Simulation summary

AgCu9 in C2/m, (010) surface, 3.6 Å film; HISS; theoretical band gap 0.00 eV
(100)-oriented Cs2TiClBr5 surface in I4mm, #107, thickness t = 3.7 Å; HISS+SOC; ionization potential 7.40 eV
(100)-oriented NbSiSb surface in P4/nmm, #129, thickness t = 9.1 Å; AM05; theoretical band gap 0.00 eV
SrTi2Nb2O6 in P4/mmm, #123, neutral Ti-on-Nb antisite defect, relative to the pure elements, supercell of 44 atoms; LDA (remark: doubtful: it includes the strain energy of another functional's geometry); formation energy -0.78 eV
MoIr3 in P6_3/mmc, #194, In incorporated on the Ir sublattice, 1 out of 18; rev-vdW-DF2; density of states within about 0.4 eV of the Fermi level 0.706 states/eV per atom
LaYBi in I4/mmm, #139, Zr incorporated on the La sublattice, 1 out of 10; r²SCAN; lattice constant a 4.525 Å; lattice constant c 17.93 Å; mean distance from the doped site to its 8 nearest neighbours 3.262 Å; change in volume per atom -1.362 %
TaNi2Au in Fmmm, #69; GGA-PBEsol; elastic Debye temperature 278.1 K
Nb2V2CN3 in P3m1, neutral N interstitial, 32-atom cell; r²SCAN; largest shift of a host atom 0.631 Å
Ge6TeSe5 in Cm, (010) surface, 17.8 Å film; PBE0@PBE; ionization potential 5.38 eV
PtFeO2 in R-3m, #166; r²SCAN-L; net magnetic moment 1.02 μB per atom
CuMnZrS4 in Imma, #74, neutral Cu-on-Zr antisite defect, 28-atom simulation cell; PBEsol+DMFT; largest lasting moment of a d shell in the paramagnet 3.629 μB; largest instantaneous moment of a d shell 3.804 μB
Na2SrSnCl6 in R3, #146, neutral Sr-on-Na antisite defect (site 1 of 2), 30-atom simulation cell; GGA-PBEsol; net spin moment of the cell 1 μB; largest spin moment on one atom 0.361 μB